Calculated properties

Task: estimate the r2SCAN+rVV10//rev-vdW-DF2 result for HCN adsorbed on Ru(10-15) (remark: the same calculation in rev-vdW-DF2 missed its lab check on binding energies).
Answer: harmonic-oscillator adsorption free energy at 10 Pa, 200 °C -1.69 eV, harmonic-oscillator adsorption free energy at 10 Pa, 300 °C -1.43 eV and harmonic-oscillator adsorption free energy at 10 Pa, 400 °C -1.17 eV

Task: estimate the r2SCAN+rVV10//rev-vdW-DF2 result for SiBr<sub>2</sub> on Si-terminated tetragonal WSi<sub>2</sub>(112) (remark: the same calculation in rev-vdW-DF2 missed its lab check on binding energies).
Answer: harmonic-oscillator adsorption free energy at 10 Pa, 200 °C -1.32 eV, harmonic-oscillator adsorption free energy at 10 Pa, 300 °C -1.06 eV and harmonic-oscillator adsorption free energy at 10 Pa, 400 °C -0.79 eV

Q: What does r2SCAN+rVV10//rev-vdW-DF2 give for CpH adsorbed on Al-terminated Al3Ti(110) (remark: the same calculation in rev-vdW-DF2 missed its lab check on binding energies)?
A: The harmonic-oscillator adsorption free energy at 10 Pa, 200 °C is 0.44 eV, the harmonic-oscillator adsorption free energy at 10 Pa, 300 °C is 0.71 eV and the harmonic-oscillator adsorption free energy at 10 Pa, 400 °C is 0.96 eV.

Task: estimate the r2SCAN+rVV10//rev-vdW-DF2 result for CH<sub>3</sub>CH<sub>2</sub>CH<sub>2</sub>CH<sub>3</sub> on Al-terminated RuAl(100) (remark: the same calculation in rev-vdW-DF2 missed its lab check on binding energies).
Answer: harmonic-oscillator adsorption free energy at 10 Pa, 200 °C 0.73 eV, harmonic-oscillator adsorption free energy at 10 Pa, 300 °C 0.95 eV and harmonic-oscillator adsorption free energy at 10 Pa, 400 °C 1.17 eV

Q: What does r2SCAN+rVV10//rev-vdW-DF2 give for RhF<sub>3</sub> on Rh(111) (remark: the same calculation in rev-vdW-DF2 missed its lab check on binding energies; some starts fell apart, so it may be short-lived; the slab's lower magnetic state isn't used)?
A: The harmonic-oscillator adsorption free energy at 10 Pa, 200 °C is -2.63 eV, the harmonic-oscillator adsorption free energy at 10 Pa, 300 °C is -2.35 eV and the harmonic-oscillator adsorption free energy at 10 Pa, 400 °C is -2.08 eV.

Task: estimate the optB88-vdW//rev-vdW-DF2 result for cyclo[CH2CH2CH2CH2CH2] adsorbed on Si-terminated MnP-type RhSi(011) (axes b < a < c) (remark: the same calculation in rev-vdW-DF2 missed its lab check on binding energies).
Answer: harmonic-oscillator adsorption free energy at 10 Pa, 200 °C 0.57 eV, harmonic-oscillator adsorption free energy at 10 Pa, 300 °C 0.81 eV and harmonic-oscillator adsorption free energy at 10 Pa, 400 °C 1.04 eV

Task: estimate the r2SCAN+rVV10//rev-vdW-DF2 result for BHF<sub>2</sub> on Mo(111) (remark: the same calculation in rev-vdW-DF2 missed its lab check on binding energies).
Answer: harmonic-oscillator adsorption free energy at 10 Pa, 200 °C -0.24 eV, harmonic-oscillator adsorption free energy at 10 Pa, 300 °C 0.01 eV and harmonic-oscillator adsorption free energy at 10 Pa, 400 °C 0.26 eV

Task: estimate the optB88-vdW//rev-vdW-DF2 result for NO adsorbed on the Al/Co termination of CoAl(110) (remark: the same calculation in rev-vdW-DF2 missed its lab check on binding energies).
Answer: harmonic-oscillator adsorption free energy at 10 Pa, 200 °C -1.40 eV, harmonic-oscillator adsorption free energy at 10 Pa, 300 °C -1.16 eV and harmonic-oscillator adsorption free energy at 10 Pa, 400 °C -0.91 eV

Q: What does rev-vdW-DF2 give for Cl_ad on the Co/Si-terminated (110) facet of CoSi<sub>2</sub> (remark: this method missed its lab check on binding energies)?
A: The harmonic-oscillator adsorption free energy at 10 Pa, 200 °C is -2.38 eV, the harmonic-oscillator adsorption free energy at 10 Pa, 300 °C is -2.17 eV and the harmonic-oscillator adsorption free energy at 10 Pa, 400 °C is -1.97 eV.

Task: estimate the optB88-vdW//rev-vdW-DF2 result for N<sub>2</sub> on Cu(111) (remark: the same calculation in rev-vdW-DF2 missed its lab check on binding energies).
Answer: harmonic-oscillator adsorption free energy at 10 Pa, 200 °C 0.75 eV, harmonic-oscillator adsorption free energy at 10 Pa, 300 °C 0.92 eV and harmonic-oscillator adsorption free energy at 10 Pa, 400 °C 1.08 eV

Q: What does RPBE//rev-vdW-DF2 give for SiF2 adsorbed on Ni/Si-terminated NiSi(111) (remark: the same calculation in rev-vdW-DF2 missed its lab check on binding energies; some starts fell apart, so it may be short-lived)?
A: The harmonic-oscillator adsorption free energy at 10 Pa, 200 °C is -0.42 eV, the harmonic-oscillator adsorption free energy at 10 Pa, 300 °C is -0.17 eV and the harmonic-oscillator adsorption free energy at 10 Pa, 400 °C is 0.09 eV.

Task: estimate the RPBE//rev-vdW-DF2 result for PtF<sub>3</sub>/PtSi(011), Si-terminated, axes b < a < c (remark: the same calculation in rev-vdW-DF2 missed its lab check on binding energies; some starts fell apart, so it may be short-lived).
Answer: harmonic-oscillator adsorption free energy at 10 Pa, 200 °C -2.95 eV, harmonic-oscillator adsorption free energy at 10 Pa, 300 °C -2.68 eV and harmonic-oscillator adsorption free energy at 10 Pa, 400 °C -2.40 eV

Q: What does RPBE//rev-vdW-DF2 give for AlH3(N(CH3)3) adsorbed on Al/Ni-terminated NiAl(110) (remark: the same calculation in rev-vdW-DF2 missed its lab check on binding energies)?
A: The harmonic-oscillator adsorption free energy at 10 Pa, 200 °C is 0.25 eV, the harmonic-oscillator adsorption free energy at 10 Pa, 300 °C is 0.51 eV and the harmonic-oscillator adsorption free energy at 10 Pa, 400 °C is 0.77 eV.

Q: What does optB88-vdW//rev-vdW-DF2 give for H<sub>2</sub>O on Si-terminated Mo<sub>5</sub>Si<sub>3</sub>(110) (remark: the same calculation in rev-vdW-DF2 missed its lab check on binding energies)?
A: The harmonic-oscillator adsorption free energy at 10 Pa, 200 °C is 0.63 eV, the harmonic-oscillator adsorption free energy at 10 Pa, 300 °C is 0.85 eV and the harmonic-oscillator adsorption free energy at 10 Pa, 400 °C is 1.06 eV.

Task: estimate the rev-vdW-DF2 result for CH<sub>3</sub>I on Si-terminated Mo<sub>3</sub>Si(110) (remark: this method missed its lab check on binding energies).
Answer: harmonic-oscillator adsorption free energy at 10 Pa, 200 °C 0.37 eV, harmonic-oscillator adsorption free energy at 10 Pa, 300 °C 0.59 eV and harmonic-oscillator adsorption free energy at 10 Pa, 400 °C 0.81 eV

Q: What does r2SCAN+rVV10//rev-vdW-DF2 give for IrF6 adsorbed on Ir(211) (remark: the same calculation in rev-vdW-DF2 missed its lab check on binding energies; some starts fell apart, so it may be short-lived)?
A: The harmonic-oscillator adsorption free energy at 10 Pa, 200 °C is -2.22 eV, the harmonic-oscillator adsorption free energy at 10 Pa, 300 °C is -1.97 eV and the harmonic-oscillator adsorption free energy at 10 Pa, 400 °C is -1.72 eV.

Q: What does optB88-vdW//rev-vdW-DF2 give for AlI<sub>3</sub> adsorbed on the Al/Sc termination of Al<sub>3</sub>Sc(111) (remark: the same calculation in rev-vdW-DF2 missed its lab check on binding energies)?
A: The harmonic-oscillator adsorption free energy at 10 Pa, 200 °C is -1.24 eV, the harmonic-oscillator adsorption free energy at 10 Pa, 300 °C is -0.98 eV and the harmonic-oscillator adsorption free energy at 10 Pa, 400 °C is -0.72 eV.

Task: estimate the RPBE//rev-vdW-DF2 result for NiI<sub>2</sub>/δ-Ni<sub>2</sub>Si(100) (Ni-terminated, axes b < a < c) (remark: the same calculation in rev-vdW-DF2 missed its lab check on binding energies; some starts fell apart, so it may be short-lived).
Answer: harmonic-oscillator adsorption free energy at 10 Pa, 200 °C -1.98 eV, harmonic-oscillator adsorption free energy at 10 Pa, 300 °C -1.70 eV and harmonic-oscillator adsorption free energy at 10 Pa, 400 °C -1.43 eV

Task: estimate the RPBE//rev-vdW-DF2 result for AlH2(CH2CHCH2) adsorbed on Al/Rh-terminated RhAl(110) (remark: the same calculation in rev-vdW-DF2 missed its lab check on binding energies).
Answer: harmonic-oscillator adsorption free energy at 10 Pa, 200 °C -1.20 eV, harmonic-oscillator adsorption free energy at 10 Pa, 300 °C -0.95 eV and harmonic-oscillator adsorption free energy at 10 Pa, 400 °C -0.71 eV

Task: estimate the RPBE//rev-vdW-DF2 result for PH<sub>3</sub>/IrSi(011), Si-terminated, axes b < a < c (remark: the same calculation in rev-vdW-DF2 missed its lab check on binding energies).
Answer: harmonic-oscillator adsorption free energy at 10 Pa, 200 °C 0.60 eV, harmonic-oscillator adsorption free energy at 10 Pa, 300 °C 0.85 eV and harmonic-oscillator adsorption free energy at 10 Pa, 400 °C 1.09 eV

Task: estimate the optB88-vdW//rev-vdW-DF2 result for CH<sub>3</sub>Cl adsorbed on the Al/Ir termination of IrAl(110) (remark: the same calculation in rev-vdW-DF2 missed its lab check on binding energies).
Answer: harmonic-oscillator adsorption free energy at 10 Pa, 200 °C 0.68 eV, harmonic-oscillator adsorption free energy at 10 Pa, 300 °C 0.89 eV and harmonic-oscillator adsorption free energy at 10 Pa, 400 °C 1.11 eV

Q: What does optB88-vdW//rev-vdW-DF2 give for CO on W(110) (remark: the same calculation in rev-vdW-DF2 missed its lab check on binding energies)?
A: The harmonic-oscillator adsorption free energy at 10 Pa, 200 °C is -0.77 eV, the harmonic-oscillator adsorption free energy at 10 Pa, 300 °C is -0.53 eV and the harmonic-oscillator adsorption free energy at 10 Pa, 400 °C is -0.29 eV.

Q: What does r2SCAN+rVV10//rev-vdW-DF2 give for SiCl<sub>3</sub>F on Si-terminated tetragonal MoSi<sub>2</sub>(112) (remark: the same calculation in rev-vdW-DF2 missed its lab check on binding energies)?
A: The harmonic-oscillator adsorption free energy at 10 Pa, 200 °C is 0.81 eV, the harmonic-oscillator adsorption free energy at 10 Pa, 300 °C is 1.04 eV and the harmonic-oscillator adsorption free energy at 10 Pa, 400 °C is 1.28 eV.

Task: estimate the rev-vdW-DF2 result for SiO adsorbed on Al-terminated Al3Ta(110) (remark: this method missed its lab check on binding energies).
Answer: harmonic-oscillator adsorption free energy at 10 Pa, 200 °C -0.98 eV, harmonic-oscillator adsorption free energy at 10 Pa, 300 °C -0.74 eV and harmonic-oscillator adsorption free energy at 10 Pa, 400 °C -0.49 eV